| Compound | Method | Remark | log10 doping limit (cm⁻³) |
|---|---|---|---|
| GaSe containing 10^17.6 N atoms/cm³, grown at 900 °C and anion richness 1 (0 = anion-poor, 1 = anion-rich) | VASP (PBEsol with hybrid band edges) | in holes, at the solubility limit; an upper limit | 0.0000 |